DFT results

Q: What does HSE06 on r2SCAN+rVV10 geometries give for planar-constrained hexagonal h-AlN with 16.7% of the cations replaced by Ca and 16.7% by Ti (epitaxial constraint: wurtzite-phase (0001), biaxial strain +2%, single quasirandom configuration, Al32Ca8Ti8N48) (remark: not checked against measurements)?
A: The E_VBM − E_VBM(wurtzite film), aligned at the anions is 0.47 eV and the energy of the lowest unoccupied state measured from the wurtzite film's, with the anions as the common reference is -0.55 eV.

Task: estimate the HSE06 on r2SCAN+rVV10 geometries result for AlN with 33.3% cation-site Y doping in the layered-hexagonal (h-BN-type) phase, layers held planar (epitaxial constraint: wurtzite-phase (0001), biaxial strain +2%, single quasirandom configuration, Al32Y16N48) (remark: not checked against measurements).
Answer: E_VBM − E_VBM(wurtzite film), aligned at the anions 0.90 eV and energy of the lowest unoccupied state measured from the wurtzite film's, with the anions as the common reference -0.35 eV